We ran rev-vdW-DF2 on the (100) surface of LaIr2B2C in I4/mmm (3.8 Å film) (remark: doubtful) and found that its density of states within about 0.2 eV of the Fermi level is 0.671 states/eV per atom.

We ran HSE on the (110) surface of K2GeF6 in Fm-3m (5.8 Å film) and found that its calculated band gap is 8.59 eV.